Simulation summary

Q: What does AM05 give for a substitutional As impurity at the Ge site in ordered Ge0.125Si0.875 (space group No. 166) (+0.8% biaxial strain in the (0001) plane (cubic {111}), 25% As substitution)?
A: The D(E) averaged from about 0.4 eV below to about 0.4 eV above E_F is 0.446 states/eV per atom.

Q: What does TM give for a substitutional Al impurity at the Ge site (9-fold site) in Ca5 Ge3 (space group No. 140) (1-in-12 replacement) (remark: doubtful: it includes the strain energy of another functional's geometry)?
A: The ΔE_sub is 1.59 eV.

Q: What does optB88-vdW give for Co1 Hf3 Nb1 Sb2 Ti2 (space group No. 38)?
A: The ΔE_f is -0.35 eV atom⁻¹.

Task: estimate the WC result for Zn substituting for Pd (next to 7 Mg, 6 Pd and 1 Sn) in Mg5Pd6Sn (space group P2/m) (1 in 12) (remark: doubtful: it includes the strain energy of another functional's geometry).
Answer: ΔE_sub 1.10 eV

Q: What does r2SCAN give for Ti1 W2 (space group No. 139)?
A: The ΔE_f is -0.03 eV atom⁻¹.

Q: What does optB88-vdW give for the (010) surface plane of magnesium orthosilicate (space group No. 70) (film 9.3 angstroms in thickness)?
A: The CBM depth below vacuum is 3.80 eV.

Q: What does evGW0@PBEsol give for Si substituting for O (next to 1 In and 2 Ta) in wolframite InTaO4 (space group P2/c) (1 in 16) (remark: doubtful)?
A: The calculated maximum bandgap in the neighbourhood of the Fermi energy is 2.194 eV.

Task: estimate the r2SCAN result for the (010) surface of Zr2Ru3PdSi3 (space group Amm2) (16.3 Å film).
Answer: D(E) averaged from about 0.2 eV below to about 0.2 eV above E_F 0.517 states/eV per atom

Q: What does LDA give for a neutral lattice vacancy (site 4 of 4) in phosphorus (space group No. 38) (24-atom simulation cell)?
A: The total spin moment m_s of the cell is 0.908 μ_B and the max. atomic spin moment m_s is 0.413 μ_B.

Q: What does HSE06 give for tribarium silicate (space group No. 140)?
A: The calculated maximum bandgap in the neighbourhood of the Fermi energy is 5.013 eV and the calculated HOMO-LUMO gap is 5.013 eV.

Task: estimate the PBEsol result for Ag4 Cu1 (space group No. 139).
Answer: D(E) averaged from about 0.4 eV below to about 0.4 eV above E_F 0.254 states/eV per atom

Task: estimate the vdW-DF-cx result for a 2D slab of rhombohedral chromium(III) chloride (space group No. 148) (2-layer-thick film).
Answer: CBM depth below vacuum 4.95 eV